1. α-cristobalite SiO2(101) with 4.9 single silanols per nm², etch step (*O)2Si(OH)2 + H2O(g) + NH3(g) → (*O)Si(OH)3 + *OH + NH3(g) (H2O breaking the Si-O back bond, with NH3 as the proton's relay; once the site has reacted with 1 H2O), 1.63 nm² cell: rev-vdW-DF2//r²SCAN+rVV10 (remark: r2SCAN+rVV10 missed its lab check on barriers; a higher saddle may lie on the way; the saddle covers only a later part of the step) forward barrier from the adsorbed state 0.88 eV, E<sub>TS</sub> (relative to separated reactants) -0.43 eV
2. Si(100)-(2×1):H,OH in which every dimer carries one OH and one H and every OH sits on the same side of the row, etch step (*Si)2(*SiH)Si(OH) + H2O(g) + H2O(g) → (*Si)(*SiH)Si(OH)2 + *SiH + H2O(g) (H2O breaking the Si-Si back bond, with a second H2O as the proton's relay), 1.18 nm² cell: r²SCAN+rVV10 (remark: this method missed its lab check on barriers; a higher saddle may lie on the way) activation energy E<sub>a</sub>, referenced to the adsorbed state 1.71 eV, E<sub>TS</sub> relative to the separated reactants 0.35 eV, reverse barrier height referenced to the adsorbed products 1.35 eV
3. Si<sub>0.5</sub>Ge<sub>0.5</sub>(100)-(2×1) with its dimer atoms each bearing one F, etch step (*Si)2(*SiF)GeF + HF(g) → (*Si)2GeF2 + *SiHF (HF breaking the Ge-Si dimer bond), at a site where one Ge atom starts bonded to F at 1.74, Si at 2.40, Si at 2.41, Si at 2.46 Å, 1.22 nm² cell: RPBE//r²SCAN+rVV10 (remark: r2SCAN+rVV10 missed its lab check on barriers; one random arrangement of the alloy) activation energy E<sub>a</sub>, referenced to the adsorbed state 1.45 eV, E<sub>TS</sub> relative to the separated reactants 1.45 eV, transition-state energy relative to the final state, E<sub>TS</sub> − E<sub>FS</sub> 1.62 eV
4. H-terminated 4H-SiC(0001) (one H per surface Si atom), reaction Si-H* + RuO4 → Si-(RuO4·H)*, 0.98 nm² cell: rev-vdW-DF2//r²SCAN+rVV10 (remark: r2SCAN+rVV10 missed its lab check on barriers; on the hexagonally stacked one of this polytype's two terraces) activation energy E<sub>a</sub> referenced to the adsorbed state 0.45 eV, apparent activation energy relative to the separated reactants 0.22 eV